With DD-PBE0, we obtain for interstitial hydrogen in amorphous gallium tin zinc oxide (Ga:Sn:Zn = 1:2:4) (remark: a learned potential made the glass; not checked against measurements; leaves out levels buried in the valence band) a standard deviation over sites of the occupied Kohn-Sham defect level, charge -1, hydroxyl beside two trapped electrons of 0.25 eV.

With optB86b-vdW on r²SCAN geometries, we obtain for vacancy-mediated Mn diffusion in W2C in P-31m (W-substitutional, in a pair with V_W, rich limits at Δμ_i = 0 or zero vacancy formation energy, whichever is reached first, without other compounds) (remark: the same calculation in r2SCAN missed its lab check; a lower path may be missing; diffusion in real samples may be far faster) a diffusion activation energy at the equilibrium vacancy concentration under W-rich conditions of 4.13 eV and a diffusion activation energy at the equilibrium vacancy concentration under C-rich conditions of 4.05 eV.

Calculations on the H_i-V_O associate in θ-Al2O3 (charge 0, spin 1/2, on the O site with 3 Al at a mean 1.79 Å, about Cs symmetry, nucleus: Al with 3 O at 1.76 to 1.80 Å and 1 H at 1.93 Å, with the most spin, mean of 2 alike) with DD-PBE0 on HSE06 geometries (remark: this charge is never the stable one) yield an e²qQ/h of ²⁷Al of 14.3 MHz and a spin-up minus spin-down electron count in the atom's Voronoi cell of 0.243 electrons.

Calculations on Si on Al's site next to a vacancy of Al in wurtzite AlN in P63mc (charge -2, C1 symmetry, local vibrational mode: the only one, mainly a stretch of N-Si) with r2SCAN yield a change in harmonic wavenumber when the defect's silicon-28 atom is replaced by silicon-30 of -6.9 cm-1 and a ν_harm(¹⁵N) − ν_harm(¹⁴N) for substitution of one N at a distance of 1.68 Å from the defect Si of -22.2 cm-1.

With LAK on r²SCAN geometries, we obtain for a Ga atom (bonded to 4 O; 1.73 Å from the defect) at an O vacancy (charge +2; the missing O was bonded to 1 In and 2 Ga; nearest metals Ga at 1.7 Å, In at 2.3 Å, Ga at 2.9 Å, Ga at 3.0 Å and In at 3.5 Å) in amorphous In-Ga-Zn oxide (In:Ga:Zn = 3:2:1) (remark: such values missed their lab check; a learned potential made the glass) a ⁷¹Ga quadrupole coupling C_Q (eQV_zz/h) of -8.8 MHz.

With r²SCAN+rVV10, we obtain for antipolar orthorhombic Pbca Hf0.5Zr0.5O2 with a lithium cation fraction of 6.25% and a compensating oxygen-vacancy concentration of 4.69% of O sites (zero stress, one Hf15Zr15Li2O61 special quasirandom structure (SQS)) (remark: not checked against measurements; the polar phase is strongly distorted) a ΔE relative to the polar Pca2_1 phase of -6.9 meV per formula unit.

With r²SCAN ΔSCF on HSE06 geometries, we obtain for an O atom (bonded to 2 Hf at 2.07 to 2.39 Å and 2 Zr at 2.21 to 2.26 Å; 2.3 Å from the defect's centre; 5.4 Å into the orthorhombic Hf0.5Zr0.5O2 from the interface) at an O vacancy (charge +2; 4.5 Å into the orthorhombic Hf0.5Zr0.5O2 from the interface) in a stack of orthorhombic Hf0.5Zr0.5O2(100) on amorphous SiO2 (remark: atoms' shifts narrowly missed their lab check; one small model of the interface; the alloy is an ordered stand-in) a ΔBE (O 1s, same atom, with defect minus without) of 0.46 eV.

With RPBE-D3//r²SCAN+rVV10, we obtain for SiHCl3 on fluorinated bixbyite In2O3(111) (3.4 bridging F/nm²) (intact molecule, surface coverage 0.56 nm^-2) (remark: not checked against measurements; at best metastable, as a reacted form is lower in r2SCAN+rVV10) an E_slab+ads − E_slab − E_ads,free of -0.34 eV.

Calculations on a free-standing 0.57 nm thick (001) film of TaP in I41md (asymmetric slab of 4 atomic layers, ordered O adlayer (9 atoms/nm²) on the Ta-terminated top surface, 300 K, transport along the higher-conductivity in-plane <100> direction) with PBEsol on rescaled r²SCAN geometries (remark: not checked against measurements) yield a ballistic Landauer conductance per width of 4.22 G₀/nm, a ballistic conductance per unit cross-sectional area of 0.577 ×10¹⁵ S/m², a specific ballistic conductance (G/A) divided by its bulk value of 11.3 and a (σ/τ)/(σ/τ)_bulk at equal constant τ of 12.1.

Calculations on a C atom (in C3H9Si; bonded to 3 H and Si; one of 2 alike) of reacted SiMe3Cl (split into C3H9Si (on O and Y) and Cl (on Y)) on Y2O3(111) (bixbyite, clean surface) (surface coverage 0.52 nm⁻²) with PBEsol ΔSCF on r²SCAN+rVV10 geometries (remark: not checked against measurements; other products may be lower) yield a ΔBE(C 1s) vs. C bonded to 3 H and 1 Si in Me3SiCl(g) of -1.26 eV.

With HSE06, we obtain for the H_i-Ag_Zn associate in wurtzite ZnO in P63mc (charge +1, spin 1/2, about Cs symmetry, nucleus: O with 4 Zn at 1.96 to 2.04 Å, 3.09 Å from the atom with the most spin) (remark: sensitive to the k-mesh) a smallest-magnitude principal value of the ¹⁷O hyperfine tensor of -6.40 MHz, a principal component of A(¹⁷O) with the second-largest magnitude of -6.47 MHz, a ¹⁷O principal hyperfine coupling constant (largest in magnitude) of -13.0 MHz and a core spin-polarisation contribution to A_iso(¹⁷O) of 1.56 MHz.

With HSE06, we obtain for interstitial Ga near a-SiO2 on a-InGaZnO4, model 2 (0.9 Å deep in a-InGaZnO4 from interface 2, 5 O bonded in charge state +3, 3 O + 1 Si bonded in charge state +1) (remark: one site in one model; includes a wider rearrangement of the stack; not converged with the cell's size; an unsure charge correction; its depth differs with its charge; this method missed its lab check) an effective U for charge state +2 of -3.72 eV.